Computed values

ScRbCs2F6 in Fm-3m, cubic by r2SCAN meta-GGA => formation enthalpy -3.6 eV atom⁻¹